Calculated properties

Within r2SCAN+rVV10, the Bi_Se defect (site 2 of 5) in Pt5 S1 Se5 Te4 (P3m1) (1 in 15) is found to have a density of states within about 0.4 eV of the Fermi level of 0.287 states/eV per atom.

Ba3Mg2In7 (R-3m) was studied in DFT-LDA, where its density of states within about 0.4 eV of the Fermi level equals 0.477 states/eV per atom.